First-principles data

| formula | system | theory | remark | result |
|---|---|---|---|---|
| a-HfO2 with a surface OH coverage of 6.7 per nm² | reaction O-[C3H7Cl2Si]* + HfCp(NMe2)3 → O-Hf(C5H5)(NMe2)2* + [C3H7Cl2Si]NMe2* (HfCp(NMe2)3 = (cyclopentadienyl)tris(dimethylamido)hafnium) at a full inhibitor layer of trichloro(propyl)silane (bound by Si(nPr)Cl3 + H* → SiC3H7Cl2* + HCl; 2.5 per nm²), less one molecule per cell,, 1.19 nm² cell, gas at 10 Pa | transition-state theory on rev-vdW-DF2//r²SCAN+rVV10 | not checked against measurements; one patch of a glass that a learned potential made; other bonds change too; with estimated vibrations | log10(r_net / s⁻¹) per site at 150 °C, competing reactions neglected -23.1; log10(r_net / s⁻¹) per site at 250 °C, competing reactions neglected -20.1; log10(r_net / s⁻¹) per site at 350 °C, competing reactions neglected -18.0 |
| bare (110) face of tantalum | reaction HfCl4 → HfCl2* + Cl* + Cl* (in which further bonds part too), 1.23 nm² cell, gas at 10 Pa | transition-state theory on optB88-vdW//r²SCAN+rVV10 | r2SCAN+rVV10 missed its lab check on sticking probabilities; a higher saddle may lie on the way; other bonds change too | log10(r_net / s⁻¹) per site at 150 °C, competing reactions neglected 2.5; log10(r_net / s⁻¹) per site at 250 °C, competing reactions neglected 2.1; log10(r_net / s⁻¹) per site at 350 °C, competing reactions neglected 1.9; log10(r_net / s⁻¹) per site at 450 °C, competing reactions neglected 1.7 |
| SiO2(101) in the α-cristobalite phase functionalized with Si-H groups at 4.9 nm⁻² | reaction Si-H* + HfCl4 → Si-Cl* + HfHCl3, 1.63 nm² cell, gas at 10 Pa | transition-state theory on optB88-vdW//r²SCAN+rVV10 | r2SCAN+rVV10 missed its lab check on sticking probabilities | log10(r_net / s⁻¹) per site at 150 °C, competing reactions neglected -9.0; log10(r_net / s⁻¹) per site at 250 °C, competing reactions neglected -7.4; log10(r_net / s⁻¹) per site at 350 °C, competing reactions neglected -6.3; log10(r_net / s⁻¹) per site at 450 °C, competing reactions neglected -5.4 |
| β-Si3N4(0001) slab carrying 6.0 OH and 6.0 NH surface groups per nm² | reaction O-H* + RuO4 → O-RuO3(OH)*, 1.50 nm² cell, gas at 10 Pa | transition-state theory on optB88-vdW//r²SCAN+rVV10 | r2SCAN+rVV10 missed its lab check on sticking probabilities; the product can fall back, so it assumes a further step that takes 1 s; the slab has a lower form | log10(r_net / s⁻¹) per site at 150 °C, competing reactions neglected -18.7; log10(r_net / s⁻¹) per site at 250 °C, competing reactions neglected -17.5; log10(r_net / s⁻¹) per site at 350 °C, competing reactions neglected -16.6; log10(r_net / s⁻¹) per site at 450 °C, competing reactions neglected -16.0 |
| bare (110) face of tungsten | reaction [S]* + SiH3(NiPr2) → NiPr2* + [S]SiH3 (SiH3(NiPr2) = (diisopropylamino)silane) at a full inhibitor layer of butanethiol (bound by BuSH → C4H9* + S* + ½ H2; 2.7 per nm²), 1.48 nm² cell, gas at 10 Pa | transition-state theory on optB88-vdW//r²SCAN+rVV10 | not checked against measurements; from a constrained structure, not a true saddle; the final products' energy is unknown; with estimated vibrations | log10(r_net / s⁻¹) per site at 150 °C, competing reactions neglected -37.8; log10(r_net / s⁻¹) per site at 250 °C, competing reactions neglected -28.7; log10(r_net / s⁻¹) per site at 350 °C, competing reactions neglected -24.2 |
| bare (111) face of copper | reaction Hf(NMe2)4 → Hf(NMe2)3* + NMe2* (Hf(NMe2)4 = tetrakis(dimethylamido)hafnium) at a full inhibitor layer of methanethiol (bound by MeSH → CH3S* + ½ H2; 6.1 per nm²), less one molecule per cell,, 1.48 nm² cell, gas at 10 Pa | transition-state theory on r²SCAN+rVV10 | not checked against measurements; the inhibitors move aside, over an unknown barrier; the product can fall back, so it assumes a further step that takes 1 s; with estimated vibrations | log10(r_net / s⁻¹) per site at 150 °C, competing reactions neglected -15.6; log10(r_net / s⁻¹) per site at 250 °C, competing reactions neglected -16.2; log10(r_net / s⁻¹) per site at 350 °C, competing reactions neglected -16.5 |
| bare (0001) face of ruthenium | reaction Hf(NEtMe)4 → C12H31HfN4* + H* (by C-H scission; Hf(NEtMe)4 = tetrakis(ethylmethylamido)hafnium) at a full inhibitor layer of acetic acid (bound by AcOH → C2H3O2* + ½ H2; 7.6 per nm²), 1.57 nm² cell, gas at 10 Pa | transition-state theory on r²SCAN+rVV10 | not checked against measurements; from a constrained structure, not a true saddle; the final products' energy is unknown; the inhibitors move aside, over an unknown barrier; with estimated vibrations | log10(r_net / s⁻¹) per site at 150 °C, competing reactions neglected -40.3; log10(r_net / s⁻¹) per site at 250 °C, competing reactions neglected -33.9; log10(r_net / s⁻¹) per site at 350 °C, competing reactions neglected -29.6 |
| amorphous Al2O3 with 7.2 OH per nm² | reaction O-[C5H15N2Si]* + MoO2Cl2 → O-MoO2Cl* + [C5H15N2Si]Cl at a full inhibitor layer of tris(dimethylamino)(methyl)silane (bound by SiMe(NMe2)3 + H* → SiC5H15N2* + C2H7N; 1.8 per nm²), less one molecule per cell,, 1.11 nm² cell, gas at 10 Pa | transition-state theory on optB88-vdW//r²SCAN+rVV10 | not checked against measurements; an unconfirmed saddle; one patch of a glass that a learned potential made; the slab has a lower form; with estimated vibrations | log10(r_net / s⁻¹) per site at 250 °C, competing reactions neglected 1.7; log10(r_net / s⁻¹) per site at 400 °C, competing reactions neglected 1.7; log10(r_net / s⁻¹) per site at 550 °C, competing reactions neglected 1.3 |
| a-Ta2O5 with a surface OH coverage of 4.7 per nm² | reaction O-H* + MoO2(acac)2 → O-MoO2(acac)* + Hacac (MoO2(acac)2 = bis(acetylacetonato)dioxomolybdenum), 1.27 nm² cell, gas at 10 Pa | transition-state theory on rev-vdW-DF2//r²SCAN+rVV10 | this method missed its lab check on sticking probabilities; a higher saddle may lie on the way; a lower path may exist; one patch of a glass that a learned potential made; the slab has a lower form | log10(r_net / s⁻¹) per site at 150 °C, competing reactions neglected 4.2; log10(r_net / s⁻¹) per site at 250 °C, competing reactions neglected 4.1; log10(r_net / s⁻¹) per site at 350 °C, competing reactions neglected 4.1; log10(r_net / s⁻¹) per site at 450 °C, competing reactions neglected 4.0 |
| bare (110) face of molybdenum | reaction C5H7O2* + H2O → Hacac + OH* at a full inhibitor layer of acetylacetone (enol) (bound by Hacac → C5H7O2* + ½ H2; 3.3 per nm²), 1.54 nm² cell, gas at 10 Pa | transition-state theory on rev-vdW-DF2//r²SCAN+rVV10 | r2SCAN+rVV10 missed its lab check on layers' densities and losses; a higher saddle may lie on the way; includes a rearrangement of the surface; the loss may only thin the layer; the reference surface relaxed to a lower form; with estimated vibrations | log10(r_net / s⁻¹) per site at 150 °C, competing reactions neglected -10.8; log10(r_net / s⁻¹) per site at 250 °C, competing reactions neglected -7.1; log10(r_net / s⁻¹) per site at 350 °C, competing reactions neglected -4.7; log10(r_net / s⁻¹) per site at 450 °C, competing reactions neglected -3.1 |
| Cu2O(100) with 5.6 bridging OH per nm² (a model of copper's native oxide) | reaction AlMe3 → AlMe2* + Me* (AlMe3 = trimethylaluminium), 1.43 nm² cell, gas at 10 Pa | transition-state theory on HSE06-D3(BJ)//r²SCAN+rVV10 | r2SCAN+rVV10 missed its lab check on sticking probabilities; the product can fall back, so it assumes a further step that takes 1 s; the saddle covers only part of the step; with estimated vibrations | log10(r_net / s⁻¹) per site at 150 °C, competing reactions neglected -11.5; log10(r_net / s⁻¹) per site at 250 °C, competing reactions neglected -9.6; log10(r_net / s⁻¹) per site at 350 °C, competing reactions neglected -10.1; log10(r_net / s⁻¹) per site at 450 °C, competing reactions neglected -10.6 |
| bare Co(0001) | reaction AlMe2(OiPr) → AlCH3* + CH3* + C3H7O* (in which further bonds part too; AlMe2(OiPr) = isopropoxodimethylaluminium), 0.84 nm² cell, gas at 10 Pa | transition-state theory on r²SCAN+rVV10 | this method missed its lab check on sticking probabilities; a higher saddle may lie on the way; a lower path may exist; other bonds change too; the product can fall back, so it assumes a further step that takes 1 s; with estimated vibrations | log10(r_net / s⁻¹) per site at 150 °C, competing reactions neglected 2.2; log10(r_net / s⁻¹) per site at 250 °C, competing reactions neglected 1.6; log10(r_net / s⁻¹) per site at 350 °C, competing reactions neglected 1.1; log10(r_net / s⁻¹) per site at 450 °C, competing reactions neglected -0.5 |
| wurtzite-structure (B4) CoO(0001) with 5.7 bridging OH per nm², standing in for the native oxide of cobalt | reaction OH* + BuSH → SBu* + H2O (BuSH = butanethiol), 1.40 nm² cell, gas at 10 Pa | transition-state theory on r²SCAN+rVV10 | this method missed its lab check on sticking probabilities; includes a rearrangement of the surface | log10(r_net / s⁻¹) per site at 150 °C, competing reactions neglected 4.4; log10(r_net / s⁻¹) per site at 250 °C, competing reactions neglected 4.4; log10(r_net / s⁻¹) per site at 350 °C, competing reactions neglected 4.3; log10(r_net / s⁻¹) per site at 450 °C, competing reactions neglected 4.3 |
| clean TiN (100) facet | reaction MoCl5 → MoCl4* + Cl* at a full inhibitor layer of butyltrihydroxysilane (bound by Si(nBu)(OH)3 → SiC4H11O3* + ½ H2; 5.6 per nm²), less one molecule per cell,, 1.78 nm² cell, gas at 10 Pa | transition-state theory on rev-vdW-DF2//r²SCAN+rVV10 | not checked against measurements; a product has no bond to the surface, and might desorb; an unconfirmed saddle; the adsorbed precursor is ionized, so this holds only at about one per cell; the product can fall back, so it assumes a further step that takes 1 s; with estimated vibrations | log10(r_net / s⁻¹) per site at 250 °C, competing reactions neglected 0.9; log10(r_net / s⁻¹) per site at 400 °C, competing reactions neglected -2.6; log10(r_net / s⁻¹) per site at 550 °C, competing reactions neglected -4.8 |
| hydroxylated monoclinic ZrO2(-111) facet bearing 4.5 bridging OH groups per square nanometer | reaction [C4H8O]H* + Hf(NMe2)4 → [C4H8O]Hf(NMe2)3* + HNMe2 (Hf(NMe2)4 = tetrakis(dimethylamido)hafnium) at a full inhibitor layer of butanal (bound by butanal + H* → C4H9O*; 3.0 per nm²), less one molecule per cell,, 1.33 nm² cell, gas at 10 Pa | transition-state theory on optB88-vdW//r²SCAN+rVV10 | not checked against measurements; an unconfirmed saddle; the separated products may be too high; with estimated vibrations | log10(r_net / s⁻¹) per site at 150 °C, competing reactions neglected 1.3; log10(r_net / s⁻¹) per site at 250 °C, competing reactions neglected 0.9; log10(r_net / s⁻¹) per site at 350 °C, competing reactions neglected -0.5 |
| bare C54-TiSi2(001) | reaction Ru(tmm)(CO)3 → Ru(tmm)(CO)2* + CO* (Ru(tmm)(CO)3 = tricarbonyl(trimethylenemethane)ruthenium) at a full inhibitor layer of 3-hexyne (bound by hexyne → C6H9* + H*; 2.6 per nm²), 1.57 nm² cell, gas at 10 Pa | transition-state theory on optB88-vdW//r²SCAN+rVV10 | not checked against measurements; an unconfirmed saddle; the product can fall back, so it assumes a further step that takes 1 s; the slab has a lower form; with estimated vibrations | log10(r_net / s⁻¹) per site at 150 °C, competing reactions neglected -16.1; log10(r_net / s⁻¹) per site at 250 °C, competing reactions neglected -16.0; log10(r_net / s⁻¹) per site at 350 °C, competing reactions neglected -15.8 |